Crystal; Space group; Case; Theory; Remark; Cell volume per atom [Å3/atom]
Ti-Co-Ir compound Ti6Co5Ir; Immm, #71; +2% [010] uniaxial strain; HSE06; -; 14.1
B2 AlPd; Pm-3m, #221; +0.8% equibiaxial strain in (001); LDA; doubtful: the k-mesh, or the interpolation on it, may be too coarse; 13.8
lithium nitride LiN3; R-3m, #166; -; PET-OMAD-S (machine-learned potential); -; 10.8
Al2Ca3S5Se; R3, #146; -; GGA-PBEsol; -; 24.6